First-principles data

## YAuSi in P63/mmc, on the lattice of YCuSi
HSE06 results
K_0: 157 GPa

## AlInCu₂O₄ in P2/m, +1% (100) biaxial strain
PBEsol results
calculated E_g (direct): 1.104 eV

## Pt₂Mg in Fd3̄m
PBEsol results
K_0: 177 GPa

## Tl3NbP2Cl2 in Fmm2
LDA results
calculated E_g (direct): 1.036 eV